Computed values

compound	space group	functional	result
Mo4URb6O18	C2/c	r2SCAN meta-GGA	ΔHf -2.4 eV per atom
GaLaSb2	P6/mmm	r2SCAN+rVV10	lightness (L*) 77; CIELAB a* -2; b* (CIELAB color) 7; chroma C* 7
Ir5Rh2Ni2	C2/m	r2SCAN meta-GGA	3d-projected electron count per Ni site in the occupied bands 8.7; occupied Ni 3d band center relative to the Fermi level -2.15 eV; 4d-projected electron count per Rh site in the occupied bands 8.2; occupied Rh 4d band center relative to the Fermi level -3.33 eV; 5d-projected electron count per Ir site in the occupied bands 7.8; occupied Ir 5d band center relative to the Fermi level -3.88 eV
CuTi4S8	F-43m	r2SCAN meta-GGA	plasma energy 2.04 eV; vF,rms 2.61 ×10⁵ m/s; ρ0 × λ 32.3 ×10⁻¹⁶ Ω m²